Computed values

We ran PBE on Ba4PbO5 (I4/mmm, tetragonal) and found that its density is 6.495 g/cm³, its mean distance to the nearest neighbour is 2.699 Å, its lattice constant a is 3.931 Å, its lattice constant c is 27.67 Å and its mean distance from the Pb site to its 6 nearest neighbours is 2.736 Å. When InGa3Al2P6 (R3, rhombohedral) ([1-100] axis strained uniaxially by -1%) is calculated with PBEsol, the volume is 20.9 Å³ per atom. We ran PBE0 on ilmenite-type MgTiO3 and found that its calculated smallest direct gap is 5.979 eV. When it is measured, the band gap is 3.7 eV (298 K). We ran PBE on Sr2MgReO6 (Fm-3m, cubic) ([001], [110] shear strain component = +6.75%) and found that its net magnetic moment is 0.10 μB per atom. We ran GW (G₀W₀@PBE) on orthorhombic SiS2 (Ibam, orthorhombic) and found that its calculated band gap is 4.37 eV. We ran HSEsol on a sheet of Sn2SeS (keeping the Ge2SeS lattice) and found that its electron affinity is 2.96 eV. We ran PBEsol on SrPbSe2 (R-3m) and found that its density is 6.404 g/cm³, its mean distance to the nearest neighbour is 3.084 Å, its lattice constant a is 4.357 Å, its lattice constant c is 21.43 Å and its mean distance from the Sr site to its 6 nearest neighbours is 3.086 Å. When Ta2NbSi6 (C222, orthorhombic) (-2% isotropic strain within the (001) plane) is calculated with BLYP, the calculated band gap is 0.00 eV. When Ge6SeTe5 (Cm, monoclinic) (+2% equibiaxial strain in (001), other strain components zero) is calculated with LDA, the mean electron effective mass is 0.25 electron masses. When NbMoCSi (P3m1, trigonal) is calculated with MACE-MPA-0 (machine-learned potential), the bulk modulus is 212 GPa. When TiNbAlC (P-6m2, hexagonal) ([0001] axis strained uniaxially by +2%) is calculated with PBEsol, the volume is 14.1 Å³ per atom. When rock-salt ScN (Fm-3m) (+1.5% uniaxial strain along [001], other dimensions held) is calculated with PW91, the calculated band gap is 0.00 eV. Experiment gives unstrained ScN (Fm-3m) a band gap of 0.9 eV.